DFT results

r2SCAN meta-GGA gives W on In's site near the interface of amorphous Al2O3 on amorphous In3GaZn2O8 (0.3 Å into the amorphous In3GaZn2O8 from interface 1) (remark: one site in one model; shallow levels aren't counted) a thermodynamically stable charge state for all Fermi levels in the gap of amorphous In$_{3}$GaZn$_{2}$O$_{8}$ of 3 e.